- tetragonal CrCu2ZnN in No. 123, (001) biaxial strain, ε = -1.5%: HSE06 hybrid DFT DOS within ~0.2 eV of E_F 0.176 states/eV per atom, spin polarization around the Fermi energy -20.06 %, largest local spin magnetic moment μ_spin 2.761 Bohr magnetons